Calculated properties

Task: estimate the DFT-PBEsol result for ordered Sc0.8In0.2N (R-3m, No. 166).
Answer: lattice constant a 3.193 Å, lattice constant c 38.78 Å, density 5.306 g/cm³, mean distance to the nearest neighbour 2.241 Å, shortest distance from In to its first shell of neighbours 2.298 Å and longest distance from In to its first shell of neighbours 2.298 Å